* KV2H7 (Amm2): a test of r2SCAN's magnetic order (no splitting calculated) mean altermagnetic spin-splitting energy calculated with the HSE06 hybrid functional 0.000 eV
* pyroxene CaNiGe2O6: a test of r2SCAN+U's magnetic order (no splitting calculated) mean altermagnetic spin-splitting energy calculated with the HSE06 hybrid functional 0.000 eV
* Zn4CoO5 (P3m1): a test of r2SCAN+U's magnetic order (no splitting calculated) mean altermagnetic spin-splitting energy calculated with the HSE06 hybrid functional 0.000 eV
* K2NbCl6 (P2_1/c): a test of r2SCAN's magnetic order (no splitting calculated) mean altermagnetic spin-splitting energy calculated with the HSE06 hybrid functional 0.000 eV
* K4VBr6 (Im-3m): a test of r2SCAN+U+rVV10's magnetic order (no splitting calculated) mean altermagnetic spin-splitting energy calculated with the HSE06 hybrid functional 0.000 eV
* FeNF3 (P4/mmm): a test of r2SCAN+U's magnetic order (no splitting calculated) mean altermagnetic spin-splitting energy calculated with the HSE06 hybrid functional 0.000 eV
* Ba2Ni2O5 (I4_1/amd): a test of r2SCAN's magnetic order (no splitting calculated) mean altermagnetic spin-splitting energy calculated with the HSE06 hybrid functional 0.000 eV
* orthorhombic perovskite ScCrO3: a study of an altermagnet's splitting in HSE06 (with r2SCAN's k-mesh correction) (remark: from a coarse k-mesh) mean altermagnetic spin-splitting energy calculated with the HSE06 hybrid functional 0.032 eV
* RbCuCl3 (P4/mbm): a test of r2SCAN's magnetic order (no splitting calculated) mean altermagnetic spin-splitting energy calculated with the HSE06 hybrid functional 0.000 eV
* CoIBr (Pna2_1): a study of an altermagnet's splitting in HSE06 (with r2SCAN's k-mesh correction) (remark: from a coarse k-mesh) mean altermagnetic spin-splitting energy calculated with the HSE06 hybrid functional 0.029 eV
* Cu2OCl2 (Fddd): a test of r2SCAN+rVV10's magnetic order (no splitting calculated) mean altermagnetic spin-splitting energy calculated with the HSE06 hybrid functional 0.000 eV
* CrVCl4 (C2/c): a study of an altermagnet's splitting in HSE06 (with r2SCAN+U+rVV10's k-mesh correction) mean altermagnetic spin-splitting energy calculated with the HSE06 hybrid functional 0.059 eV
* Cu2FeSnS4 (Pmn21): a test of r2SCAN's magnetic order (no splitting calculated) mean altermagnetic spin-splitting energy calculated with the HSE06 hybrid functional 0.000 eV
* FeCl2F (C2/c): a study of an altermagnet's splitting in HSE06 (with r2SCAN+U's k-mesh correction) (remark: from a coarse k-mesh) mean altermagnetic spin-splitting energy calculated with the HSE06 hybrid functional 0.055 eV
* KCu3O4 (P4/mmm): a study of an altermagnet's splitting in HSE06 (with r2SCAN's k-mesh correction) mean altermagnetic spin-splitting energy calculated with the HSE06 hybrid functional 0.090 eV
* Li2VCl4 (Imma): a test of r2SCAN+U+rVV10's magnetic order (no splitting calculated) mean altermagnetic spin-splitting energy calculated with the HSE06 hybrid functional 0.000 eV
* TiBr2 (Fd-3m): a study of an altermagnet's splitting in HSE06 (with r2SCAN+U+rVV10's k-mesh correction) (remark: from a coarse k-mesh) mean altermagnetic spin-splitting energy calculated with the HSE06 hybrid functional 0.028 eV
* FeCl2 (Pnnm): a study of an altermagnet's splitting in HSE06 (with r2SCAN+U+rVV10's k-mesh correction) (remark: from a coarse k-mesh) mean altermagnetic spin-splitting energy calculated with the HSE06 hybrid functional 0.042 eV
* NiO(OH) (Pmn2_1): a test of r2SCAN's magnetic order (no splitting calculated) mean altermagnetic spin-splitting energy calculated with the HSE06 hybrid functional 0.000 eV
* KMnHO (Cmce): a test of r2SCAN+rVV10's magnetic order (no splitting calculated) mean altermagnetic spin-splitting energy calculated with the HSE06 hybrid functional 0.000 eV
* K2FeF5 (C2/m): a test of r2SCAN+U's magnetic order (no splitting calculated) mean altermagnetic spin-splitting energy calculated with the HSE06 hybrid functional 0.000 eV
* double perovskite LiSm2IrO6: a test of r2SCAN's magnetic order (no splitting calculated) mean altermagnetic spin-splitting energy calculated with the HSE06 hybrid functional 0.000 eV
* Cu2(CO3)Br2 (C2): a study of an altermagnet's splitting in HSE06 (with r2SCAN+rVV10's k-mesh correction) (remark: from a coarse k-mesh) mean altermagnetic spin-splitting energy calculated with the HSE06 hybrid functional 0.097 eV
* ZnFe2Se4 (I-42m): a study of an altermagnet's splitting in HSE06 (with r2SCAN's k-mesh correction) (remark: from a coarse k-mesh) mean altermagnetic spin-splitting energy calculated with the HSE06 hybrid functional 0.040 eV
* Cs3MnI5 (I4/mcm): a test of r2SCAN+rVV10's magnetic order (no splitting calculated) mean altermagnetic spin-splitting energy calculated with the HSE06 hybrid functional 0.000 eV
* MnFe2AlO4(OH)4 (P2_1): a study of an altermagnet's splitting in HSE06 (with r2SCAN's k-mesh correction) (remark: from a coarse k-mesh) mean altermagnetic spin-splitting energy calculated with the HSE06 hybrid functional 0.079 eV
* pyroxene NaGe2VO6: a test of r2SCAN+U's magnetic order (no splitting calculated) mean altermagnetic spin-splitting energy calculated with the HSE06 hybrid functional 0.000 eV
* KNiRuF6 (P1): a test of r2SCAN's magnetic order (no splitting calculated) mean altermagnetic spin-splitting energy calculated with the HSE06 hybrid functional 0.000 eV
* Mn3Fe2O2F8 (Pnnm): HSE06 mean altermagnetic spin-splitting energy calculated with the HSE06 hybrid functional 0.000 eV
* Sr2NiH5 (Pmn2_1): a study of an altermagnet's splitting in HSE06 (with r2SCAN's k-mesh correction) (remark: from a coarse k-mesh) mean altermagnetic spin-splitting energy calculated with the HSE06 hybrid functional 0.050 eV
* NiTeO4 (P2_1/c): a test of r2SCAN+U's magnetic order (no splitting calculated) mean altermagnetic spin-splitting energy calculated with the HSE06 hybrid functional 0.000 eV
* NaPrMn2O6 (Pmn21): a study of an altermagnet's splitting in HSE06 (with r2SCAN's k-mesh correction) (remark: from a coarse k-mesh) mean altermagnetic spin-splitting energy calculated with the HSE06 hybrid functional 0.018 eV